* adsorbate-free Co(0001), Ru atom (bonded to 7 C, and to Co of the surface) of intact adsorbed tricarbonyl(1,3-cyclohexadiene)ruthenium, areal coverage of 1.19 per square nanometer: r2SCAN ΔSCF on r2SCAN+rVV10 geometries (remark: not checked against measurements; less sure for a transition metal in a compound) core-level Ru 3d5/2 binding-energy shift (relative to Ru bonded to 7 C in gaseous Ru(chd)(CO)3, after adding the adsorbate-free surface's work function) -1.92 eV, initial-state part of the Ru 3d5/2 shift (relative to Ru bonded to 7 C in gaseous Ru(chd)(CO)3, after adding the adsorbate-free surface's work function) 0.60 eV, final-state (screening) part of the Ru 3d5/2 shift (relative to Ru bonded to 7 C in gaseous Ru(chd)(CO)3, after adding the adsorbate-free surface's work function) -2.52 eV
* bare RuAl(110), surface Ru atom (bonded to H, 6 Al and 4 Ru; level with the adsorbate-free surface's top heavy atom) beside intact adsorbed dicobalt hexacarbonyl tert-butylacetylene, coverage 1.00 per nm²: PBEsol ΔSCF on r2SCAN+rVV10 geometries (remark: its lab check passed, but had no case like this; partly dissociated, with a bond stretched by over 18%; at best metastable, as a reacted form is lower) core-level Ru 3d5/2 binding-energy shift (relative to the substrate's own line) -0.08 eV
* adsorbate-free Ru(0001), Ru atom (in C14H18Ru; bonded to H and 6 C, and to 3 Ru of the surface) of reacted Ru(EtCp)2 (rearranged), areal coverage of 0.99 per square nanometer: PBEsol ΔSCF on r2SCAN+rVV10 geometries (remark: not checked against measurements; other products may be lower; less sure for a transition metal in a compound) core-level Ru 3d5/2 binding-energy shift (relative to Ru bonded to 10 C in gaseous Ru(EtCp)2, after adding the adsorbate-free surface's work function) -0.29 eV
* H–Ge(100)(2×1) with one Ge–H bond per dimer atom, Ru atom (in HO3Ru; bonded to 3 O, and to 2 Ge of the surface) of reacted RuO4 (split into GeHO3Ru (with GeH from the slab, on Ge) and O (on Ge)), areal coverage of 0.78 per square nanometer: HSE06 ΔSCF on r2SCAN+rVV10 geometries (remark: not checked against measurements; other products may be lower; less sure, as electrons probably drifted into a level that the hole pulls down; less sure for a transition metal in a compound) core-level Ru 3d5/2 binding-energy shift (relative to Ru bonded to 4 O in gaseous RuO4) -9.11 eV